First-principles data

Task: estimate the HSE06 hybrid DFT result for a vanadium atom occupying a silicon lattice site next to interstitial fluorine in 4H-silicon carbide (P6_3mc, no. 186) (4H polytype, charge +1, spin 1/2, on the quasi-cubic site of Si, about C1 symmetry, nucleus: Si with 4 C at 1.82 to 1.97 Å and 1 V at 2.57 Å, 2.57 Å from the atom with the most spin) (remark: the isotropic part lacks core polarization).
Answer: principal ²⁹Si hyperfine value (smallest in size) -16.5 MHz, principal ²⁹Si hyperfine value (middle in size) -17.0 MHz and principal ²⁹Si hyperfine value (largest in size) -18.3 MHz

Q: What does HSE06 hybrid DFT give for interstitial Be in diamond cubic Si (Fd-3m) (charge +1, spin 1/2, about D3d symmetry, nucleus: Si with 4 Si at 2.35 to 2.36 Å, 5.25 Å from the atom with the most spin, mean of 6 alike) (remark: the isotropic part lacks core polarization)?
A: The principal ²⁹Si hyperfine value (smallest in size) is -8.53 MHz, the principal ²⁹Si hyperfine value (middle in size) is -8.89 MHz and the principal ²⁹Si hyperfine value (largest in size) is -9.64 MHz.

Q: What does HSE06 hybrid DFT give for a Si_{Hf}-W_{Hf} pair in m-hafnia (charge +1, spin 1/2, about C1 symmetry, nucleus: Si with 4 O at 1.64 to 1.71 Å, part of the defect, 3.82 Å from the atom with the most spin) (remark: the isotropic part lacks core polarization)?
A: The principal ²⁹Si hyperfine value (smallest in size) is -0.20 MHz, the principal ²⁹Si hyperfine value (middle in size) is -0.21 MHz and the principal ²⁹Si hyperfine value (largest in size) is -1.08 MHz.

Task: estimate the HSE06 hybrid DFT result for a Hf_{Si}-O_{N} pair in β-silicon nitride (charge 0, spin 1/2, on the N site with 3 Si at a mean 1.73 Å, about Cs symmetry, nucleus: Si with 4 N at 1.66 to 1.76 Å, 3.05 Å from the atom with the most spin, mean of 2 alike) (remark: this charge is never the stable one; the isotropic part lacks core polarization).
Answer: principal ²⁹Si hyperfine value (smallest in size) -52.8 MHz, principal ²⁹Si hyperfine value (middle in size) -53.2 MHz and principal ²⁹Si hyperfine value (largest in size) -61.6 MHz

Task: estimate the HSE06 hybrid DFT result for a F_{O}-P_{Si} pair in sinoite (disilicon dinitride oxide) (charge +1, spin 1/2, about C1 symmetry, nucleus: Si with 1 O at 1.61 Å and 3 N at 1.71 to 1.76 Å, 3.07 Å from the atom with the most spin) (remark: the isotropic part lacks core polarization).
Answer: principal ²⁹Si hyperfine value (smallest in size) -8.82 MHz, principal ²⁹Si hyperfine value (middle in size) -9.23 MHz and principal ²⁹Si hyperfine value (largest in size) -12.7 MHz